Computed values

Within DD-RSH-CAM, K on Ga's site in luzonite Ga3AlAs4 in P-43m (an ordered alloy) is found to have a nearest-neighbour K–As distance, charge state -2 of 2.89 Å and a distance of the K atom from the lattice site, charge -2 of 0.86 Å.